Within hybrid DFT (HSE06), LiCrO2 (C2/m) is found to have a theoretical energy gap of 4.68 eV.
Within rigid-ion Morse (force field), TiMg2GeO6 (R3) ([0001] axis strained uniaxially by +1%) is found to have an E_strained − E_unstrained of 0.803 meV/atom and a longitudinal stress in uniaxial tension (+) or compression (−) of 2.513 GPa.
A nanosheet of In4Se3S (isotropic in-plane strain of +2.4%) was studied in PW91, where its theoretical energy gap equals 1.16 eV.
Within HSE06@PBE, Zn7MgS8 (P3m1) is found to have a theoretical energy gap of 3.32 eV.